DFT results

Compound	Symmetry	Functional	Result
CrGdTeO6	P-31c, #163	r2SCAN+U and HSE06	ε_∞ 3.82; ionic dielectric constant 8.73; index of refraction 1.96; n_max − n_min 0.138; below-gap reflectance 0.105; electronic contribution to the polarizability 13.1 Å³ per formula unit
defect chalcopyrite zinc indium selenide	-	r2SCAN+rVV10 and r2SCAN	maximum longitudinal piezoelectric modulus e 0.25 C/m2; maximum longitudinal piezoelectric coefficient d_33* 4.4 pC/N; max. shear d coefficient 8.6 pC/N; magnitude of the piezoelectric charge constant under hydrostatic pressure 0.0 pC/N; piezoelectric voltage constant g_33 maximized over crystal orientation 48.1 mV m/N; maximum thickness-mode electromechanical coupling coefficient k_t² 0.9 %